First-principles data

crystal  case  theory  remark  ¹⁷O quadrupolar coupling constant C_Q [MHz]  η (EFG)
low-density a-InGaZnO₄ (ρ = 5.24 g/cm³)  O atom (bonded to 1 In and 2 Ga; 2.38 Å from the defect) at an O vacancy holding one H (charge +1; as H on metal; the missing O was bonded to 2 In, 1 Ga and 1 Zn; nearest metals Ga at 1.8 Å, Zn at 2.0 Å, In at 2.5 Å, In at 3.1 Å and In at 3.7 Å)  r2SCAN meta-GGA  such values missed their lab check; a learned potential made the glass  4.25  0.34